We ran PBE+D3(BJ) on monoclinic Hf₃ZrS₅Se₃ in Pm, no. 6 and found that its lattice constant a is 6.323 Å, its lattice constant b is 3.656 Å and its lattice constant c is 11.76 Å.